DFT-r2SCAN run on monoclinic HfO₂ [P2₁/c, #14], Na_Hf defect, net spin 0 μB at charge -1 and 1 μB at charge -2 (remark: one charge is never the lowest (negative U); this method missed its lab check) finished: (-/2-) thermodynamic transition level above the valence band edge = 0.72 eV, (-/2-) thermodynamic transition level below the conduction band edge = 3.86 eV